DFT results

## Sn(100) deposited on LaInO3(100) (orthorhombic perovskite structure)
r²SCAN+rVV10 results
vertical distance across the interface: 2.05 Å